Computed values

We ran ωB97M-V/C-PCM//B3LYP-D4 on the aqueous cleavage of the Si-O bond of Si(OH)3-OB(OH)2 (a cluster model of borosilicate glass) by two HF (3 further explicit waters, etchant at 1 mol/L, its parts already together, an alternative to the lowest path found, associative path) (remark: this method missed its lab check) and found that its largest free energy barrier at 25 °C measured from the reactants or any preceding minimum is 71.9 kJ/mol.
We ran PBE0-D3(BJ)/SMD//B3LYP-D4 on the breaking of the Ti-N bond of the N-rich Ti nitride cluster model Ti(NH2)3-NHTi(NH2)3 by H3PO4 in water (3 further explicit waters, etchant at 1 mol/L, an alternative to the lowest path found, a path on which the metal first binds the new group) (remark: this method missed its lab check; the metal has fewer neighbors than in many solids, so may react far more easily than its film; the metal may hold too few waters; ωB97M-V's barriers on metals are below measured ones; forms with a further bridge, which can be much lower, were left out) and found that its largest free energy barrier at 25 °C measured from the reactants or any preceding minimum is 59.9 kJ/mol.
When Si-Si scission by F⁻(aq) (Si model cluster: SiH(SiH3)2-SiH3) (4 further explicit waters, etchant at 1 mol/L, an alternative to the lowest path found, associative path) is calculated with LC-ωPBE-D3(BJ)/SMD//B3LYP-D4 (remark: this method missed its lab check), the largest free energy barrier at 25 °C measured from the reactants or any preceding minimum is 134.8 kJ/mol.
When the aqueous cleavage of the Si-O bond of Si(OSiH3)F2-OSiH3 (a cluster model of SiO2) by HF2⁻ (4 further explicit waters, etchant at 1 mol/L, an alternative to the lowest path found, associative path) is calculated with LC-ωPBE-D3(BJ)/SMD//B3LYP-D4 (remark: this method missed its lab check), the largest free energy barrier at 25 °C measured from the reactants or any preceding minimum is 37.2 kJ/mol.
When the aqueous cleavage of the Si-O bond of Si(CH3)2-O in the ring Si(CH3)2O(SiH2O)2 (a cluster model of a low-k organosilicate) by HF with H3O⁺ (3 further explicit waters, etchant at 1 mol/L, its parts already together, direct path with no adduct) is calculated with ωB97M-V/C-PCM//B3LYP-D4 (remark: this method missed its lab check), the largest free energy barrier at 25 °C measured from the reactants or any preceding minimum is 96.9 kJ/mol and the lg(k/s⁻¹) per bond from Eyring theory at 25 °C and c(preassociated etchant) = 1 mol/L is -4.2.
We ran PBE0-D3(BJ)/SMD//B3LYP-D4 on the Ge-Si hydrolysis step in acidic wet etching of SiGe (modeled by the Ge(SiH3)2(OH)-SiH3 cluster) with aqueous H3O⁺ (3 further explicit waters, etchant at 1 mol/L, an alternative to the lowest path found, dissociative path) (remark: this method missed its lab check; rough, as a constrained structure stands in for a saddle; probably too high, as the hydronium must stay beside the bond; ωB97M-V's barriers for Ge and SiGe are far above those from measured etch rates) and found that its largest free energy barrier at 25 °C measured from the reactants or any preceding minimum is 185.7 kJ/mol.
We ran r2SCAN-D4/SMD//B3LYP-D4 on H3O⁺-driven hydrolytic Si–C bond breaking in aqueous solution for SiF3–CH2F, a cluster model of an unexposed or plasma-treated low-k film (3 further explicit waters, etchant at 1 mol/L, associative path) (remark: this method missed its lab check; probably too high, as the hydronium must stay beside the bond) and found that its largest free energy barrier at 25 °C measured from the reactants or any preceding minimum is 147.5 kJ/mol and its log₁₀(k_TST/s⁻¹) per bond (25 °C, [etchant] = 1 M) is -13.1.
When aqueous-phase scission of the tungsten–oxygen bond in WO2(OH)-OWO2OH (a molecular model for WO3) by H3PO4 (2 further explicit waters, etchant at 1 mol/L, an alternative to the lowest path found, a path on which the metal first binds the new group) is calculated with ωB97M-V/SMD//B3LYP-D4 (remark: this method missed its lab check; rough, as a constrained structure stands in for a saddle; the metal has fewer neighbors than in many solids, so may react far more easily than its film; the metal may hold too few waters; ωB97M-V's barriers on metals are below measured ones; forms with a further bridge, which can be much lower, were left out), the largest free energy barrier at 25 °C measured from the reactants or any preceding minimum is 45.4 kJ/mol.
We ran LC-ωPBE-D3(BJ)/SMD//B3LYP-D4 on aqueous-phase Hf–O bond breaking by H3PO4 in the Hf(OH)3-OTi(OH)3 cluster modelling doped or mixed-composition HfO2 (3 further explicit waters, etchant at 1 mol/L, an alternative to the lowest path found, a path on which the metal first binds the new group) (remark: this method missed its lab check; the metal has fewer neighbors than in many solids, so may react far more easily than its film; the metal may hold too few waters; ωB97M-V's barriers on metals are below measured ones; forms with a further bridge, which can be much lower, were left out) and found that its largest free energy barrier at 25 °C measured from the reactants or any preceding minimum is 68.8 kJ/mol.
When the oxidation of the Si–Si bond in the silicon cluster model Si(SiH3)(OH)2-SiH3 by HO2⁻ in aqueous solution (no further explicit waters, etchant at 1 mol/L, an alternative to the lowest path found, multistep oxidation) is calculated with PBE0-D3(BJ)/SMD//B3LYP-D4 (remark: this method missed its lab check; with so few waters the barrier may be far off), the largest free energy barrier at 25 °C measured from the reactants or any preceding minimum is 37.7 kJ/mol.
When aqueous-phase scission of the indium–phosphorus bond in In(OH)2(H2O)-PH2 (a molecular model for InP) by HF (2 further explicit waters, etchant at 1 mol/L, an alternative to the lowest path found, a path on which the metal first binds the new group) is calculated with ωB97M-V/SMD//B3LYP-D4 (remark: this method missed its lab check; the metal has fewer neighbors than in many solids, so may react far more easily than its film; the metal may hold too few waters; ωB97M-V's barriers on metals are below measured ones), the largest free energy barrier at 25 °C measured from the reactants or any preceding minimum is 96.2 kJ/mol.
We ran PBE0-D3(BJ)/SMD//B3LYP-D4 on the hydrolysis of the Si–F bond of Si(OH)3-F in water (no further explicit waters, etchant at 1 mol/L, associative path) (remark: this method missed its lab check) and found that its largest free energy barrier at 25 °C measured from the reactants or any preceding minimum is 130.6 kJ/mol and its log10 of the pseudo-first-order Eyring rate constant per bond in s⁻¹ at 25 °C in pure water is -10.1.
When the breaking of the germanium–germanium bond in GeH(GeH3)(OH)-GeH3 (a molecular model of germanium) by the HF2⁻ anion with the NH4⁺ cation in water (3 further explicit waters, etchant at 1 mol/L, its parts already together, direct path with no adduct) is calculated with LC-ωPBE-D3(BJ)/SMD//B3LYP-D4 (remark: this method missed its lab check; a lower path may exist; ωB97M-V's barriers for Ge and SiGe are far above those from measured etch rates), the largest free energy barrier at 25 °C measured from the reactants or any preceding minimum is 153.1 kJ/mol and the lg(k/s⁻¹) per bond from Eyring theory at 25 °C and c(preassociated etchant) = 1 mol/L is -14.0.
We ran DLPNO-CCSD(T)/CBS//B3LYP-D4 plus ωB97M-V/SMD solvation on the oxidation of the Si–Si bond in the silicon cluster model SiHF2-SiH3 by ClO⁻ in aqueous solution (3 further explicit waters, etchant at 1 mol/L, an alternative to the lowest path found, multistep oxidation) (remark: this method missed its lab check; rough, as a constrained structure stands in for a saddle; only the oxidant's O transfer was searched, and its Cl transfer may be much faster) and found that its largest free energy barrier at 25 °C measured from the reactants or any preceding minimum is 47.2 kJ/mol.
We ran r2SCAN-D4/SMD//B3LYP-D4 on the oxidation of edge-site Si(OH)-H at its Si-H bond on a Si₁₀ cage cluster capped with H (a model of the silicon (100) surface) by H2O2 in the presence of NH3 in water (3 further explicit waters, etchant at 1 mol/L, its parts already together, multistep oxidation) (remark: this method missed its lab check) and found that its largest free energy barrier at 25 °C measured from the reactants or any preceding minimum is 39.0 kJ/mol and its lg(k/s⁻¹) per bond from Eyring theory at 25 °C and c(preassociated etchant) = 1 mol/L is 6.0.
When the aqueous cleavage of the Si-N bond of SiF3-N(SiH3)2 (a cluster model of silicon nitride) by H2O2 (keeping its O-O bond) (3 further explicit waters, etchant at 1 mol/L, a second alternative to the lowest path found, associative path) is calculated with r2SCAN-D4/SMD//B3LYP-D4 (remark: this method missed its lab check; ωB97M-V's Si-N barriers are far below those from measured etch rates), the largest free energy barrier at 25 °C measured from the reactants or any preceding minimum is 44.4 kJ/mol.
When the aqueous cleavage of the Si-C bond of SiF3-CH2SiH3 (a cluster model of SiC or SiCO) by F⁻ with NH4⁺ (3 further explicit waters, etchant at 1 mol/L, its parts already together, an alternative to the lowest path found, associative path) is calculated with ωB97M-V/SMD//B3LYP-D4 (remark: this method missed its lab check; rough, as a constrained structure stands in for a saddle), the largest free energy barrier at 25 °C measured from the reactants or any preceding minimum is 137.8 kJ/mol.
We ran PBE0-D3(BJ)/SMD//B3LYP-D4 on the aqueous cleavage of the Si-Si bond of Si(SiH3)F2-SiH3 (a cluster model of silicon) by water (1 further explicit water, in pure water, direct path with no adduct) (remark: this method missed its lab check) and found that its largest free energy barrier at 25 °C measured from the reactants or any preceding minimum is 108.3 kJ/mol and its log10 of the pseudo-first-order Eyring rate constant per bond in s⁻¹ at 25 °C in pure water is -6.2.
When the aqueous cleavage of the Si-O bond of Si(C(CH3)3)(CH3)2-OSiH3 (a cluster model of a silylated oxide or low-k film) by HF2⁻ (3 further explicit waters, etchant at 1 mol/L, direct path with no adduct) is calculated with ωB97M-V/SMD//B3LYP-D4 (remark: this method missed its lab check), the largest free energy barrier at 25 °C measured from the reactants or any preceding minimum is 97.1 kJ/mol, the log₁₀(k_TST/s⁻¹) per bond (25 °C, [etchant] = 1 M) is -4.2 and the decimal logarithm of the second-order Eyring rate coefficient per bond in dm³ mol⁻¹ s⁻¹ at 25 °C and infinite dilution is -4.2.
We ran ωB97M-V/SMD//B3LYP-D4 on the oxidation of Ga(OH)2(H2O)-AsH2 (cluster representation of GaAs) at its Ga–As bond by the aqueous H2O2/H3O⁺ system (3 further explicit waters, etchant at 1 mol/L, its parts already together, multistep oxidation) (remark: this method missed its lab check; probably too high, as this functional overestimates saddles with a long O-O bond; the metal has fewer neighbors than in many solids, so may react far more easily than its film; the metal may hold too few waters; ωB97M-V's barriers on metals are below measured ones) and found that its largest free energy barrier at 25 °C measured from the reactants or any preceding minimum is 105.9 kJ/mol and its lg(k/s⁻¹) per bond from Eyring theory at 25 °C and c(preassociated etchant) = 1 mol/L is -5.8.
We ran PBE0-D3(BJ)/SMD//B3LYP-D4 on the aqueous Si-Si bond oxidation reaction Si(OH)3-SiH2OH + H2O2 (cluster model of silicon) (3 further explicit waters, etchant at 1 mol/L, multistep oxidation) (remark: this method missed its lab check) and found that its largest free energy barrier at 25 °C measured from the reactants or any preceding minimum is 82.6 kJ/mol and its log₁₀(k_TST/s⁻¹) per bond (25 °C, [etchant] = 1 M) is -1.7.
We ran ωB97M-V/C-PCM//B3LYP-D4 on In–P bond cleavage in In(OH)2(H2O)-PH2 (a cluster model of InP) by OH⁻ in aqueous solution (6 further explicit waters, etchant at 1 mol/L, an alternative to the lowest path found, hydrolysis) (remark: this method missed its lab check; the metal has fewer neighbors than in many solids, so may react far more easily than its film; the metal may hold too few waters; ωB97M-V's barriers on metals are below measured ones) and found that its largest free energy barrier at 25 °C measured from the reactants or any preceding minimum is 118.0 kJ/mol.
When the aqueous oxidation of the Ge-H bond of Ge(GeH3)3-H (a cluster model of germanium) by H2O2 with F⁻ (3 further explicit waters, etchant at 1 mol/L, its parts already together, one-step oxidation) is calculated with ωB97M-V/C-PCM//B3LYP-D4 (remark: this method missed its lab check; B3LYP-D4 and ωB97M-V disagree, so the saddle may be misplaced; probably too high, as this functional overestimates saddles with a long O-O bond; ωB97M-V's barriers for Ge and SiGe are far above those from measured etch rates), the largest free energy barrier at 25 °C measured from the reactants or any preceding minimum is 165.5 kJ/mol and the lg(k/s⁻¹) per bond from Eyring theory at 25 °C and c(preassociated etchant) = 1 mol/L is -16.2.
We ran ωB97M-V/C-PCM//B3LYP-D4 on the aqueous cleavage of the Si-H bond of SiH(NH2)2-H (a cluster model of hydrogen-rich nitride or polysilazane) by HF (3 further explicit waters, etchant at 1 mol/L, associative path) (remark: this method missed its lab check; probably overstates the barrier, as another protonated group would leave first) and found that its largest free energy barrier at 25 °C measured from the reactants or any preceding minimum is 88.2 kJ/mol and its log₁₀(k_TST/s⁻¹) per bond (25 °C, [etchant] = 1 M) is -2.7.
When the aqueous cleavage of the Si-N bond of Si(SiH3)2(NH2)-NHSiH3 (a cluster model of silicon-rich nitride) by water (3 further explicit waters, in pure water, associative path) is calculated with LC-ωPBE-D3(BJ)/SMD//B3LYP-D4 (remark: this method missed its lab check; ωB97M-V's Si-N barriers are far below those from measured etch rates), the largest free energy barrier at 25 °C measured from the reactants or any preceding minimum is 72.5 kJ/mol and the log10 of the pseudo-first-order Eyring rate constant per bond in s⁻¹ at 25 °C in pure water is 0.1.
We ran r2SCAN-D4/SMD//B3LYP-D4 on oxidation by aqueous H2O2 of the Si–H bond in SiGe modeled as a Si(GeH3)(SiH3)2–H cluster (3 further explicit waters, etchant at 1 mol/L, an alternative to the lowest path found, one-step oxidation) (remark: this method missed its lab check) and found that its largest free energy barrier at 25 °C measured from the reactants or any preceding minimum is 100.0 kJ/mol.
When the aqueous cleavage of the Ge-H bond of GeH2(SiH3)-H (a cluster model of SiGe) by OH⁻ with N(CH3)4⁺ (3 further explicit waters, etchant at 1 mol/L, its parts already together, direct path with no adduct) is calculated with LC-ωPBE-D3(BJ)/SMD//B3LYP-D4 (remark: this method missed its lab check; rough, as its top isn't a saddle; ωB97M-V's barriers for Ge and SiGe are far above those from measured etch rates), the largest free energy barrier at 25 °C measured from the reactants or any preceding minimum is 119.3 kJ/mol and the lg(k/s⁻¹) per bond from Eyring theory at 25 °C and c(preassociated etchant) = 1 mol/L is -8.1.
We ran r2SCAN-D4/SMD//B3LYP-D4 on aqueous-phase scission of the aluminum–nitrogen bond in AlCl2(H2O)-NHAl(OH)2(H2O) (a molecular model for AlN) by HCl (3 further explicit waters, etchant at 1 mol/L, its parts already together, a path on which the metal first binds the new group) (remark: this method missed its lab check; a structure keeps a stray imaginary mode; the metal has fewer neighbors than in many solids, so may react far more easily than its film; the metal may hold too few waters; ωB97M-V's barriers on metals are below measured ones; forms with a further bridge, which can be much lower, were left out) and found that its largest free energy barrier at 25 °C measured from the reactants or any preceding minimum is 84.0 kJ/mol and its lg(k/s⁻¹) per bond from Eyring theory at 25 °C and c(preassociated etchant) = 1 mol/L is -1.9.
When scission of the Ge–O linkage in Ge(GeH3)3–OGeH3 (cluster representing the native oxide on Ge) by HF in water (3 further explicit waters, etchant at 1 mol/L, associative path) is calculated with ωB97M-V/SMD//B3LYP-D4 (remark: this method missed its lab check; rough, as its top isn't a saddle), the largest free energy barrier at 25 °C measured from the reactants or any preceding minimum is 66.9 kJ/mol, the log₁₀(k_TST/s⁻¹) per bond (25 °C, [etchant] = 1 M) is 1.1 and the decimal logarithm of the second-order Eyring rate coefficient per bond in dm³ mol⁻¹ s⁻¹ at 25 °C and infinite dilution is 1.1.
We ran ωB97M-V/SMD//B3LYP-D4 on water-induced Si–Ge bond scission in aqueous Si(GeH3)(OH)2-GeH3 (a molecular model of SiGe) (3 further explicit waters, in pure water, associative path) (remark: this method missed its lab check; ωB97M-V's barriers for Ge and SiGe are far above those from measured etch rates) and found that its largest free energy barrier at 25 °C measured from the reactants or any preceding minimum is 69.8 kJ/mol and its log10 of the pseudo-first-order Eyring rate constant per bond in s⁻¹ at 25 °C in pure water is 0.6.
We ran r2SCAN-D4/SMD//B3LYP-D4 on the oxidation of the Si–Ge bond in the SiGe cluster model Si(GeH3)(OH)F-GeH3 by H2O2 in aqueous solution (3 further explicit waters, etchant at 1 mol/L, multistep oxidation) (remark: this method missed its lab check; ωB97M-V's barriers for Ge and SiGe are far above those from measured etch rates) and found that its largest free energy barrier at 25 °C measured from the reactants or any preceding minimum is 37.7 kJ/mol and its log₁₀(k_TST/s⁻¹) per bond (25 °C, [etchant] = 1 M) is 6.2.
When Si–Ge bond cleavage in Si(GeH3)(OH)2-GeH3 (a cluster model of SiGe) by OH⁻ in aqueous solution (2 further explicit waters, etchant at 1 mol/L, associative path) is calculated with PBE0-D3(BJ)/SMD//B3LYP-D4 (remark: this method missed its lab check; ωB97M-V's barriers for Ge and SiGe are far above those from measured etch rates), the largest free energy barrier at 25 °C measured from the reactants or any preceding minimum is 58.6 kJ/mol and the log₁₀(k_TST/s⁻¹) per bond (25 °C, [etchant] = 1 M) is 2.5.